r²SCAN+U+rVV10 run on α-MnMoO4-type CrVO4 (C2/m) finished: net moment = 0.00 μB/atom
r2SCAN meta-GGA run on YGeTe3 (#11) finished: net moment = 0.00 μB/atom
DFT (PBEsol) run on A15 V3As (Pm-3n) finished: net moment = 0.00 μB/atom
optB86b-vdW run on NO2SbF6 (#65) finished: net moment = 0.00 μB/atom
DFT (PBEsol) run on Ni3CoSi4 (#6) finished: net moment = 0.00 μB/atom
r²SCAN+rVV10 run on YZr4N4 (C2/m) finished: net moment = 0.00 μB/atom
vdW-DF3-opt2 run on CdMgTe2 (#115) finished: net moment = 0.00 μB/atom
r2SCAN meta-GGA run on Zr2CsSb3O12 (#167) finished: net moment = 0.00 μB/atom
r²SCAN+rVV10 run on SnLa4Te3 (#139) finished: net moment = 0.00 μB/atom
r2SCAN meta-GGA run on Sc3MgAg4 (P4/mmm) finished: net moment = 0.00 μB/atom
r²SCAN+U run on SnTi7Cr8F48 (#139) (remark: the magnetic order is undecided) finished: net moment = 0.25 μB/atom
r²SCAN+U run on Mn3OF5 (#12) finished: net moment = 0.00 μB/atom
r²SCAN+rVV10 run on Ga4InSb5 (#160) finished: net moment = 0.00 μB/atom
r2SCAN meta-GGA run on AlCuMg (#74) finished: net moment = 0.00 μB/atom
r2SCAN meta-GGA run on CoScSi (#62) finished: net moment = 0.00 μB/atom
r²SCAN+rVV10 run on Sc3GeSe2 (#71) finished: net moment = 0.00 μB/atom